{"compound": "hydroxylated monoclinic HfO2(-111) slab carrying 2.3 terminal OH groups, 2.3 bridging OH groups and 2.3 H2O molecules per square nanometer of surface", "system": "surface O atom (bonded to H and Hf, and to Hf of the adsorbate; accepting an H bond from O; 0.3 Å below the adsorbate-free surface's top heavy atom) beside intact adsorbed Hf(NEtMe)4, adsorbate coverage of 0.76 per nm²", "method": "HSE06 ΔSCF on r²SCAN+rVV10 geometries", "remark": "its lab check passed, but had no case like this; at best metastable, as a reacted form is lower; a bond of the surface opens", "core-level O 1s binding energy (from the vacuum level of the adsorbate-free surface, calibrated to one measured line) [eV]": 535.98, "core-level O 1s binding-energy shift (relative to the substrate's own line) [eV]": 1.26}
{"compound": "amorphous InZnO_x (In/Zn = 1/2)", "system": "O atom (bonded to 4 Zn; 3.42 Å from the defect) at an O vacancy (charge +2; the missing O was bonded to 2 In and 2 Zn; nearest metals In at 2.2 Å, Zn at 2.2 Å, In at 2.3 Å, Zn at 2.8 Å and Zn at 3.4 Å)", "method": "DFT-r2SCAN", "remark": "not checked against measurements; a learned potential made the glass; without the cell's charged background, about 0.2 eV higher per unit of positive charge; with the core hole its sign may differ", "initial-state O 1s binding-energy shift (relative to its element's mean in the defect-free film) [eV]": -0.21, "initial-state O 1s binding-energy shift (relative to the same atom without the defect) [eV]": -0.03}
{"compound": "N vacancy near the Si3N4/Al0.25Ga0.75N interface, polar faces of Al0.25Ga0.75N", "system": "d = 1.5 Å into a-Si3N4 from the metal-polar (0001) Al0.25Ga0.75N interface (#1), site coordinated by 1 Ga and 2 Si", "method": "HISS", "remark": "one site in one model; shallow levels aren't counted; the defect moves or rebonds away from this site", "stable charge with the Fermi level at the VBM of Al0.25Ga0.75N [e]": 1, "stable charge with the Fermi level at the CBM of Al0.25Ga0.75N [e]": -1}
{"compound": "gaseous InMe2(CH2SiMe3)", "system": "name: dimethyl(trimethylsilylmethyl)indium", "method": "binary-encounter-Bethe (BEB) theory on G0W0 levels//ωB97X-D3(BJ)", "remark": "this method missed its lab check", "peak total electron-impact ionization cross section [Å²]": 27.7}
{"compound": "ordered GeSe0.25S0.75", "space_group": "P-1, triclinic", "system": "F interstitial, chemically ordered alloy, growth conditions giving the lowest formation energy, Δμ(F) = -3.34 eV with respect to elemental F", "method": "r²SCAN+rVV10 with HSE06 band edges", "remark": "a lower state may be missing; not checked against measurements", "formation energy with Fermi level at valence band top (charge +1) [eV]": 0.16, "formation energy with Fermi level at valence band top (charge 0) [eV]": 1.24, "formation energy with Fermi level at valence band top (charge -1) [eV]": 1.94, "formation energy with Fermi level in mid gap [eV]": 0.96}
{"compound": "O vacancy with added NH near the interface of HfO2/SiO2 on Si(001)", "system": "0.1 Å into the amorphous SiO2 from interface 1, the upper (001) face of silicon against SiO2", "method": "DFT-r2SCAN", "remark": "one site in one model; this method missed its lab check", "N-H bond length (charge state 0) [Å]": 1.017, "harmonic N-H stretch wavenumber (charge state 0) [cm-1]": 3493, "anharmonic N-H stretch wavenumber (charge state 0) [cm-1]": 3348, "harmonic N-D stretch wavenumber (charge state 0) [cm-1]": 2553, "anharmonic N-D stretch wavenumber (charge state 0) [cm-1]": 2474}
{"compound": "(10-14) CoCl2 with one additional CoCl2 unit", "system": "reaction Co* + 2 Cl* + 2 HBr(g) → CoBr2(g) + 2 HCl(g) at the added Co atom (originally bonded to 4 Cl), 1.49 nm^2 surface supercell", "method": "RPBE//r²SCAN+rVV10", "remark": "r2SCAN+rVV10 missed its lab check on which materials etch; its electronic state is in doubt", "overall reaction energy per atom removed [eV]": 0.05}
{"compound": "alpha-quartz silicon dioxide", "system": "F interstitial, net magnetization 1 μB (q = 0), 0 μB (q = -1)", "method": "DFT-HSE06", "remark": "such barriers missed their lab check, and real ones can be far lower", "classical capture barrier from the configuration-coordinate curves (hole capture at charge -1) [eV]": 0.32, "Marcus capture barrier (hole capture at charge -1) [eV]": 0.02}
{"compound": "h-BN", "space_group": "P63/mmc", "system": "B on N's site next to interstitial H, at the measured lattice, charge 0, spin 1/2, about Cs symmetry, nucleus: N with 3 B at 1.43 to 1.46 Å, 2.66 Å from the atom with the most spin, mean of 2 alike", "method": "DFT-HSE06", "principal ¹⁴N hyperfine value (smallest in size) [MHz]": 1.01, "principal ¹⁴N hyperfine value (middle in size) [MHz]": 1.45, "principal ¹⁴N hyperfine value (largest in size) [MHz]": 6.23, "core-polarization part of the isotropic ¹⁴N hyperfine coupling [MHz]": -1.06}
{"compound": "Ru(dmbd)(CO)3* → Ru(CH3C(CH)C(CH2)CH3)(CO)3* + H* on Ru(0001) at 3.8 CO per nm² precoverage", "system": "1.59 nm² cell, dmbd: 2,3-dimethylbutadiene", "method": "harmonic transition-state theory on r²SCAN+rVV10//rev-vdW-DF2", "remark": "the same calculation in rev-vdW-DF2 missed its lab check on clean surfaces' barriers; a ligand is bound by another atom than usual; an adsorbed state may be short-lived; may be too fast, as any rise to the separated fragments isn't counted", "log10 of the forward rate constant in s⁻¹ (200 °C)": 10.6, "log10 of the forward rate constant in s⁻¹ (300 °C)": 11.1, "log10 of the forward rate constant in s⁻¹ (400 °C)": 11.4}
{"compound": "adsorbate-free cubic-phase TaN(100) with structural distortion", "system": "N atom (bonded to 3 C, and to Ta of the surface) of intact adsorbed NMe3, adsorbate coverage of 0.65 per nm²", "method": "PBEsol ΔSCF on r²SCAN+rVV10 geometries", "remark": "its lab check passed, but had no case like this; the thin slab distorts; the surface is metastable, as it has a lower form; the slab is probably too thin, so it may be 0.4 eV off; the hole is probably overscreened in this small cell", "core-level N 1s binding energy (from the Fermi level, calibrated to one measured line) [eV]": 401.47, "core-level N 1s binding-energy shift (relative to the substrate's own line) [eV]": 2.83}
{"compound": "excess chlorine atom in a-Ti42Si8N50", "system": "gas-phase Cl2 in equilibrium with the half-filled most stable site, ideal-gas approximation, mean over simulation cells", "method": "RPBE on rescaled r²SCAN geometries", "remark": "not checked against measurements; a most stable site has a host atom moved to another place, and a lower one may have been missed; the glass itself settled at a site, which makes this unsure; a site's energy may be too low, if the glass itself settled; a learned potential made the glass", "log10 of the gas pressure in bar (25 °C)": -35.1, "log10 of the gas pressure in bar (100 °C)": -26.2, "log10 of the gas pressure in bar (400 °C)": -10.5}
{"compound": "Ca-Sn co-doped h-BN-like AlN (4.17% Ca, 4.17% Sn of cation sites), constrained to be planar", "system": "unstressed, disorder represented by a single Al44Ca2Sn2N48 quasirandom cell", "method": "DFT-PBEsol", "remark": "not checked against measurements", "lattice constant a [Å]": 3.344, "lattice constant c [Å]": 4.218}
{"compound": "ordered AlSb0.75As0.25", "space_group": "P-43m, cubic", "system": "substitutional H impurity at the As site, ordered alloy, elemental reference states for all atomic chemical potentials", "method": "DFT-HSE06", "remark": "not checked against measurements", "formation energy with Fermi level in mid gap [eV]": 3.81, "most stable charge with Fermi level in mid gap [e]": 0.00, "formation energy with Fermi level at valence band top (charge +2) [eV]": 2.67, "formation energy with Fermi level at valence band top (charge 0) [eV]": 3.81, "formation energy with Fermi level at valence band top (charge -2) [eV]": 5.99}
{"compound": "gas-phase dissociation AsMe2(OiPr)⁺ → AsMe2⁺ + OiPr", "method": "ωB97M-V//ωB97X-D3(BJ)", "remark": "not checked against measurements", "dissociation energy at 0 K [eV]": 2.88}
{"compound": "bare tetragonal SrTiO3(001), TiO2-ended", "system": "ordered monolayer of the sulfonic acid C12H26O3S (R-SO3H → RSO3* + H*, R = dodecyl, H* on a surface anion), 4.95 molecules per nm², 3 per cell", "method": "rev-vdW-DF2", "remark": "not checked against measurements", "reaction energy per molecule (from the uncoated surface and the gas, negative if favourable) [eV]": -2.96, "reaction energy per area (from the uncoated surface and the gas, negative if favourable) [eV/nm²]": -14.6}